Computed values

Calculations on cleavage through a sheet of Au on Al sites in the (111) plane of Al [Fm-3m] (3.63 Au per nm² or 1 per 4 primitive cells of the plane, neutral cell, cut between atomic planes 2.30 Å apart) with RPBE on rescaled r2SCAN geometries (remark: not checked against measurements) yield a change in unrelaxed cleavage energy per Au atom with respect to the pristine crystal of -0.26 eV, a critical stress σc for rigid cleavage, estimated at the r²SCAN peak-stress opening of 10.1 GPa and a relative change in cohesive strength vs. the pure crystal (estimated at the r2SCAN peak-stress separation) of -6.5 %.
Calculations on cleavage through a sheet of Au on Cu sites in the (111) plane of Cu [Fm-3m] (4.52 Au per nm² or 1 per 4 primitive cells of the plane, neutral cell, cut between atomic planes 2.06 Å apart) with PBEsol on rescaled r2SCAN geometries (remark: not checked against measurements) yield a change in unrelaxed cleavage energy per Au atom with respect to the pristine crystal of -0.50 eV, a critical stress σc for rigid cleavage, estimated at the r²SCAN peak-stress opening of 21.6 GPa and a relative change in cohesive strength vs. the pure crystal (estimated at the r2SCAN peak-stress separation) of -8.9 %.